DFT results

At the PBEsol ΔSCF on r²SCAN+rVV10 geometries level, a C atom (in a molecule with no bond to the surface; bonded to 3 H and C; one of 2 alike) of intact adsorbed iPrOH on non-crystalline SiO2 carrying 4.1 OH per nm² of surface (at a coverage of 0.69/nm²) (remark: not checked against measurements; one small patch, and a learned potential made the glass; the surface is metastable, as it has a lower form) shows a carbon 1s binding-energy shift relative to gas-phase (CH3)2CHOH C bonded to 3 H and C, averaged over 2 such atoms of -0.59 eV.